Calculated properties

When monoclinic (P21/c) HfO2 with Ce on 6.25% of the cation sites (clamped to the polar phase's (001) plane at +3% biaxial strain, in its own lowest orientation, one quasi-random Hf30Ce2O64 cell) is calculated with r2SCAN+rVV10, the average QTAIM atomic charge of Ce is 2.41 e, the average QTAIM atomic charge of Hf is 2.72 e and the average QTAIM atomic charge of O is -1.35 e.